Computed values

## (010)-oriented PdSeS surface (P212121), 5.8 Å thick film
DFT-PBEsol results
mean nearest-neighbor separation: 2.272 Å
slab thickness between the outermost nuclei: 4.522 Å
shortest interatomic contact: 2.266 Å

## sinoite (disilicon dinitride oxide), neutral silicon-site vacancy (VSi), simulation box of 30 atoms
DFT-PBEsol results
average nearest-neighbor outward relaxation at the defect site: 0.087 Å
displacement d_max of the most displaced host atom: 0.237 Å

## AgHF2 (R-3m)
DFT-r2SCAN results
computed bandgap: 2.02 eV

## (100)-oriented hafnium germanate surface (Cmmm), 13.1 Å thick film
optB88-vdW results
ionization potential (IP): 8.05 eV

## Ag2AlInW4O16 (P2)
DFT-r2SCAN results
E_mix (ref. AgInW2O8 and AgAlW2O8, both P2/c): 13.53 meV atom⁻¹

## In4Ga2As3P3 (P1)
DFT-r2SCAN results
calculated density: 5.059 g/cc
mean nearest-neighbor separation: 2.464 Å
unit cell dimension a: 7.172 Å
cell length b: 7.172 Å
unit cell dimension c: 7.173 Å
mean interatomic distance between phosphorus and its 4 nearest neighbouring atoms: 2.499 Å

## diphosphorus triselenide (P21/c)
PBE+D3(BJ) results
average interlayer spacing: 4.822 Å

## (100)-oriented thallium gallium selenide surface (I4/mcm), 7.8 Å thick film
DFT (LDA) results
computed minimum direct band gap: 0.901 eV